DFT results

| Crystal | Space group | Functional | Collinear spin Hall conductivity from r2SCAN with spins parallel to the spin current [ħ/e S/cm] | σ_SH (r2SCAN) [ħ/e S/cm] |
|---|---|---|---|---|
| ZrGeTe | P4/nmm, No. 129 | r²SCAN, intrinsic part, bands filled at 300 K | 60 | -255 |